Calculated properties

Cu4Rh [I4/m] was studied in MACE-MPA-0 (machine-learned potential), where its cell volume per atom equals 12.5 Å³ per atom.